First-principles data

Compound; Space group; Functional; Result
LaAu; Pnma; r²SCAN; "average second-order on-site IFC of La atoms 70 N/m; average second-order on-site IFC of Au atoms 57 N/m"
Zr6CuBi2; P-62m; r²SCAN; "average second-order on-site IFC of Zr atoms 127 N/m; average second-order on-site IFC of Cu atoms 117 N/m; average second-order on-site IFC of Bi atoms 153 N/m"
CuCrHfS4; Imma; r²SCAN; "average second-order on-site IFC of Cu atoms 72 N/m; average second-order on-site IFC of Cr atoms 163 N/m; average second-order on-site IFC of Hf atoms 172 N/m; average second-order on-site IFC of S atoms 152 N/m"
Mn2CrO4; C2/c; r2SCAN+U; "average second-order on-site IFC of Mn atoms 241 N/m; average second-order on-site IFC of Cr atoms 350 N/m; average second-order on-site IFC of O atoms 211 N/m"
Ag2CdSiSe2S2; C2; r²SCAN; "average second-order on-site IFC of Ag atoms 47 N/m; average second-order on-site IFC of Cd atoms 79 N/m; average second-order on-site IFC of Si atoms 250 N/m; average second-order on-site IFC of Se atoms 130 N/m; average second-order on-site IFC of S atoms 147 N/m"
beta-PbO; -; r2SCAN+rVV10; "average second-order on-site IFC of Pb atoms 146 N/m; average second-order on-site IFC of O atoms 119 N/m"
Ba2IrTaO6; Fm-3m; r²SCAN; "average second-order on-site IFC of Ba atoms 118 N/m; average second-order on-site IFC of Ir atoms 491 N/m; average second-order on-site IFC of Ta atoms 485 N/m; average second-order on-site IFC of O atoms 207 N/m"
InGeAsS; P3m1; r2SCAN+rVV10; "average second-order on-site IFC of In atoms 150 N/m; average second-order on-site IFC of Ge atoms 178 N/m; average second-order on-site IFC of As atoms 149 N/m; average second-order on-site IFC of S atoms 127 N/m"
Ba2CoTeO6; Fm-3m; r2SCAN+U; "average second-order on-site IFC of Ba atoms 122 N/m; average second-order on-site IFC of Co atoms 124 N/m; average second-order on-site IFC of Te atoms 696 N/m; average second-order on-site IFC of O atoms 172 N/m"
CeHf7O16; P1; r²SCAN; "average second-order on-site IFC of Ce atoms 335 N/m; average second-order on-site IFC of Hf atoms 345 N/m; average second-order on-site IFC of O atoms 215 N/m"
NiIn2Se4; P1; r2SCAN+rVV10; "average second-order on-site IFC of Ni atoms 118 N/m; average second-order on-site IFC of In atoms 137 N/m; average second-order on-site IFC of Se atoms 118 N/m"
CsGdS2; P63/mmc; r2SCAN+rVV10; "average second-order on-site IFC of Cs atoms 39 N/m; average second-order on-site IFC of Gd atoms 130 N/m; average second-order on-site IFC of S atoms 88 N/m"
Cu2GaAlSe4; I-42m; r²SCAN; "average second-order on-site IFC of Cu atoms 68 N/m; average second-order on-site IFC of Ga atoms 144 N/m; average second-order on-site IFC of Al atoms 159 N/m; average second-order on-site IFC of Se atoms 148 N/m"
V2Co2GaSb; I-42d; r²SCAN; "average second-order on-site IFC of V atoms 182 N/m; average second-order on-site IFC of Co atoms 220 N/m; average second-order on-site IFC of Ga atoms 163 N/m; average second-order on-site IFC of Sb atoms 250 N/m"
SrNi2V2O8; R-3; r2SCAN+U; "average second-order on-site IFC of Sr atoms 45 N/m; average second-order on-site IFC of Ni atoms 200 N/m; average second-order on-site IFC of V atoms 783 N/m; average second-order on-site IFC of O atoms 240 N/m"
SrCuAs; P6_3/mmc; r²SCAN; "average second-order on-site IFC of Sr atoms 72 N/m; average second-order on-site IFC of Cu atoms 74 N/m; average second-order on-site IFC of As atoms 113 N/m"
baghdadite (Ca3ZrSi2O9); -; r²SCAN; "average second-order on-site IFC of Ca atoms 127 N/m; average second-order on-site IFC of Zr atoms 368 N/m; average second-order on-site IFC of Si atoms 763 N/m; average second-order on-site IFC of O atoms 273 N/m"
HgBeTe2; Pmc2_1; r2SCAN+rVV10; "average second-order on-site IFC of Hg atoms 72 N/m; average second-order on-site IFC of Be atoms 89 N/m; average second-order on-site IFC of Te atoms 120 N/m"
Ba8Te4Se3S; R-3m; r2SCAN+rVV10; "average second-order on-site IFC of Ba atoms 63 N/m; average second-order on-site IFC of Te atoms 61 N/m; average second-order on-site IFC of Se atoms 55 N/m; average second-order on-site IFC of S atoms 46 N/m"
Y3CrS6; Pnnm; r²SCAN; "average second-order on-site IFC of Y atoms 131 N/m; average second-order on-site IFC of Cr atoms 170 N/m; average second-order on-site IFC of S atoms 122 N/m"
YAgTe2; P-42_1m; r2SCAN+rVV10; "average second-order on-site IFC of Ag atoms 34 N/m; average second-order on-site IFC of Y atoms 97 N/m; average second-order on-site IFC of Te atoms 93 N/m"
CuTeSeCl; P21/c; r2SCAN+rVV10; "average second-order on-site IFC of Cu atoms 70 N/m; average second-order on-site IFC of Te atoms 126 N/m; average second-order on-site IFC of Se atoms 116 N/m; average second-order on-site IFC of Cl atoms 63 N/m"
Ag2InGaO4; P-3m1; r²SCAN; "average second-order on-site IFC of Ag atoms 130 N/m; average second-order on-site IFC of In atoms 328 N/m; average second-order on-site IFC of Ga atoms 202 N/m; average second-order on-site IFC of O atoms 201 N/m"
HgCd2Te3; Cc; r2SCAN+rVV10; "average second-order on-site IFC of Hg atoms 62 N/m; average second-order on-site IFC of Cd atoms 76 N/m; average second-order on-site IFC of Te atoms 105 N/m"